First-principles data

According to HSE, Sn2Pb2SeTe3 (space group Cm, #8) has a calculated E_gap of 0.49 eV.
At the DFT-LDA level, Rb2Co2NiS4 (space group Fmmm, #69) shows a max. atomic spin moment m_s of 0.885 μB.
At the HSE level, the (001) surface of SrAu3Sn3 (space group Pmmn) (9.5 Å film) shows a work function Φ of 4.37 eV.
At the HSE level, a (110)-oriented surface of IrNiCuAl (space group F-43m, #216) (6.2 Å slab) (remark: doubtful: the cell's symmetry or starting geometry may have kept it from a lower structure) shows a work function Φ of 4.95 eV.
At the GGA-PBEsol level, a neutral hydrogen interstitial (H(i)) in In3GaAs4 (space group R3m, #160) (48 atoms per supercell, pure elements as reference) (remark: doubtful) shows a ΔE_f of 1.00 eV.
At the HSE level, Li substituting for Ag in LaRhAgGa2 (space group Cmme) (1 in 6) shows a near-Fermi-level density of states (DOS, window half-width ≈ 0.4 eV) of 0.432 states/eV per atom.
At the r²SCAN level, BaFeRhAs2 (space group I-4m2) shows a near-Fermi-level density of states (DOS, window half-width ≈ 0.2 eV) of 0.455 states/eV per atom.
According to vdW-DF2, a (100)-oriented surface of TaMoSi (space group Pnma, #62) (10.2 Å slab) has a surface energy γ of 2.44 J/m².